compound	space group	system	method	result
In₂Cu₂Hf₂Se₅S	Pm	-1.5% axial strain in the [100] direction	LDA	calculated smallest direct gap 0.344 eV
ZnV2O4	R3m	no spin	MS1	calculated band gap 0.00 eV
La₂RhIn₄Ge₂	I4/mmm	-	r²SCAN	volume 24.4 Å³ per atom
BiAsS	Pnma	-	PBEsol	formation energy -0.17 eV per atom
Hf₆ZrTiN₂	P4/mmm	P4/mmm-ordered, unlike-pair fraction 67%	r²SCAN	density of states within about 0.4 eV of the Fermi level 0.830 states/eV per atom; energy relative to the Fm-3m order -5.324 meV/atom
K₂PbCl₄	C2/m	-1.6% (001) biaxial strain	HSE06	calculated smallest direct gap 4.606 eV; energy relative to the unstrained cell 1.682 meV/atom; mean in-plane stress, positive in tension -0.447 GPa
Sr₂ZrPt₃Sb₄	P4̄m2	+2.4% biaxial (001) strain at constant perpendicular cell length	HSE06	density of states within about 0.2 eV of the Fermi level 0.358 states/eV per atom
Cs₂AuBi	Cmcm	-	r²SCAN	elastic Debye temperature 76.63 K
ScCuGa2	Cmcm	-	HSE12	calculated band gap 0.00 eV
MgLaNi₂Ga₂	P3̄m1	+1.6% (0001) biaxial strain	r²SCAN	volume 18.4 Å³ per atom
Ba2UZnO6	Fm-3m	-	EV93	mean electronic relative permittivity 4.687; long-wavelength refractive index (mean over directions) 2.165; birefringence (extraordinary less ordinary index) 0.000
BaRh3Sn2	P6/mmm	-3% biaxial strain in the (11-20) plane, other dimensions held	r²SCAN	calculated band gap 0.00 eV